Calculated properties

We ran r2SCAN on VW3Ge2Si6 (Cm) (+2% biaxial strain in the (100) plane) and found that its density of states within about 0.4 eV of the Fermi energy is 0.253 states/eV per atom.

When vanadium iron gallium carbide (V₃Fe₃Ga₂C₂) (P-4m2, #115) is calculated with MACE-MPA-0 (machine-learned potential), the volume per atom is 11.5 A^3/atom.

When Sn2HfRuO6 (C2/m) is calculated with PBEsol, the calculated bandgap energy is 0.00 eV.

Experimentally, TiFeO3 (R-3) has an ordered moment of 4 μB (for Fe, approximate, neutron diffraction). When titanium iron oxide (TiFeO₃) (Cmcm, #63) is calculated with revTPSS, the density of states within about 0.2 eV of the Fermi energy is 0.290 states/eV per atom, the degree of spin polarisation around E_F is -99.39 % and the largest local spin magnetic moment μ_spin is 3.629 μ_B.